- nitrogen interstitial in the subsurface region of Mo(100), 1.3 × 10¹⁴ N atoms/cm², most stable position in the 2.15–4.3 Å depth range: r²SCAN+rVV10 on rescaled rev-vdW-DF2 geometries (remark: the same calculation in rev-vdW-DF2 missed its lab check on pure metals) E_abs = E(host + N) − E(host) − [E(NH3, gas) − 3/2 E(H2, gas)] 1.13 eV
- 4H-SiC, complex formed by a magnesium dopant on a silicon site and a vanadium dopant on a silicon site, 4H polytype, charge +1, spin 1, on the hexagonal site of Si and the quasi-cubic site of Si, about Cs symmetry, nucleus: C with 3 Si at 1.85 to 1.86 Å and 1 Mg at 2.16 Å, 3.41 Å from the atom with the most spin: PBEsol on HSE06 geometries ¹³C Fermi contact term a 11.9 MHz, ¹³C anisotropic hyperfine parameter b (A∥ = a + 2b) 12.1 MHz, net unpaired spin inside the atomic Voronoi polyhedron 0.271 electrons
- α-cristobalite SiO2 (101) with silanol number αOH = 4.9 nm⁻² (single silanols), Cl atom (bonded to Al; accepting 2 H bonds from O) of intact adsorbed [AlMe2Cl]2, surface concentration Γ = 0.61 nm⁻²: PBEsol ΔSCF on r²SCAN+rVV10 geometries (remark: not checked against measurements; partly dissociated, with a bond stretched by over 18%) core-level Cl 2p3/2 binding-energy shift (relative to Cl bonded to 2 Al in gaseous [AlMe2Cl]2) -1.27 eV
- ferroelectric LiNbO3 (R3c), Cu on Nb's site: HSE06 hybrid DFT (remark: less sure for a partly filled d or f shell; the host's gap is unsure; this method missed its lab check) transition level (-3/-4) above Ev 4.21 eV, transition level (-3/-4) below Ec 0.92 eV
- amorphous Ga2O3, O atom (bonded to 3 Ga; 3.05 Å from the defect) at an O vacancy (charge 0; the missing O was bonded to 3 Ga; nearest metals Ga at 1.6 Å, Ga at 1.6 Å, Ga at 2.7 Å, Ga at 3.1 Å and Ga at 3.6 Å): r2SCAN meta-GGA (remark: such values missed their lab check; a learned potential made the glass) ¹⁷O quadrupole coupling C_Q (eQV_zz/h) 6.22 MHz, ηQ 0.73
- perovskite-type SrZrO3 incorporating 1 Sc on the Zr sublattice and 1 H in the interstices per 8 formula units, minimum-energy configuration among those sampled, fully optimized, P1 symmetry, a ≤ b ≤ c in pseudocubic notation, monodomain, clamped-cell response at 0 K: GGA-PBEsol (remark: the same calculation in r2SCAN+rVV10 missed its lab check; the cell is polar, so this may be a frozen ferroelectric's response) avg. static dielectric constant κ 34.4, static κ along the a axis 30.8, static dielectric constant along b 33.5, static dielectric constant along c 38.8
- bare Ta(110) surface, B atom (in BH2; bonded to 2 H, and to 4 Ta of the surface) of the adsorbed product of the step BH3 → BH2* + H*, surface concentration Γ = 0.81 nm⁻²: PBEsol ΔSCF on r²SCAN+rVV10 geometries (remark: not checked against measurements; the product may have lower forms) shift in B 1s core ionisation energy (binding energy plus adsorbate-free surface work function) relative to boron attached to 3 H in BH3 gas -5.27 eV
- ZrO2/SiO2 gate stack on Si(001), O atom (bonded to 2 Si at 1.59 to 1.67 Å with an angle of 139°; 3.5 Å from the defect's centre; 0.8 Å into the amorphous SiO2 from the Si/SiO2 interface at the channel's lower face) at a Si dangling bond (backed by three Si) (charge -1; 0.4 Å into the Si from the Si/SiO2 interface at the channel's lower face) in a stack: r²SCAN ΔSCF on HSE06 geometries (remark: atoms' shifts narrowly missed their lab check; one small model of the interface) O 1s core-level shift (CLS) referenced to the same atom in the defect-free cell -0.46 eV
- reaction Rh(MeCp)(chd)* → Rh(MeCp)* + chd* on Rh(211) precovered with 7.9 O per nm², 1.78 nm² cell, chd: 1,3-cyclohexadiene: r²SCAN+rVV10//rev-vdW-DF2 (remark: the same calculation in rev-vdW-DF2 missed its lab check on clean surfaces' barriers; the barrier may be too high, as the path starts above the reactants' lowest state; the surface itself rearranges; the layer rearranges into a higher form than its reference, and a lower one may exist; the slab's lower magnetic state isn't used) Ea,app (from the gas-phase reactant) -0.95 eV
- gaseous TaH2(CH3O)Cp2: ωB97X-D3(BJ) dipole moment 2.56 D
- a-Ga-Zn-O (cation ratio Ga:Zn = 5:1), Ga atom (bonded to 5 O at 1.87 to 2.04 Å) (the lower in coupling of 2 such), sample 7, generated by quenching, no defect introduced: LAK on r²SCAN geometries (remark: such values missed their lab check; a learned potential made the glass) C_Q (e²qQ/h) of ⁷¹Ga -18.0 MHz
- otherwise H-terminated Ge(001)-(2×1), reaction Ga(C2H5)2* → GaH(C2H5)* + C2H4(g) (β-hydride elimination; the group's β H atom goes to the Ga atom that bore the alkyl) at the two atoms of one dimer (Ge-Ga(C2H5)2 and Ge-H), surface cell area 2.56 nm²: r²SCAN+rVV10 (remark: not checked against measurements) reaction barrier 1.35 eV, Eb,rev referenced to the adsorbed products 0.46 eV, energetic span of the reaction path, desorption included (largest rise from any state to a later one) 1.52 eV
- atomic H adsorbate on the Al termination of RuAl(100) after preadsorption of I to an areal density of 3.7 atoms/nm², 1.07 nm² surface supercell: rev-vdW-DF2 shortest interfacial H–Ru bond, adsorbate H to surface Ru 1.67 Å
- monoclinic ZrO2 (P2_1/c), barium dopant on a zirconium site (Ba_Zr), spin state with total moment 1 μB for defect charge +1 and 0 μB for defect charge 0: HSE06 hybrid DFT (remark: the same atoms are lower as another defect; from an extrapolated curve; such values missed their lab check) E(q = +1, Req of q = 0) − E(q = +1, Req of q = +1) 1.09 eV, Huang–Rhys S of the final charge state +1 after a vertical transition at the geometry of charge state 0 26
- two-layer SnSSe on HfSe2 heterostructure in the AbC AcB stacking, with S-Sn-Se sequence from the bottom in the top layer, stacking sequence read from the bottom up, capital letters denote anions, lattice-matched by strain: r²SCAN+rVV10 (remark: not checked against measurements) theoretical band gap 0.50 eV
- reaction Si2Cl6* → 2 SiCl3* on Si-terminated PtSi(011) (axes b < a < c) precovered with 5.7 Cl per nm², 1.58 nm² surface supercell: harmonic transition-state theory on RPBE//rev-vdW-DF2 (remark: the layer rearranges into a higher form than its reference, and a lower one may exist; a lower path, on which other bonds change too, may exist; may be too fast, as any rise to the separated fragments isn't counted) log10(reaction probability per collision from the gas) at 300 °C, site blocking by the layer ignored -63.1